Computed values

amorphous ZnSnO3, reaction Zn-O + NH3 → Zn-NH2 + H-O of one molecule with one Zn-O bond, at one 1.96 Å bond picked for a low product, with the attacked Zn bonded to 4 O, and the leaving O to 3 Zn and 1 Sn at angles of 98°, 109° and 148° to the bond, before the molecule comes by r2SCAN+rVV10 (remark: a learned potential made the glass) => net atomic charge on the attacked Zn (Bader) 1.31 e, Bader effective charge of the departing O atom -1.26 e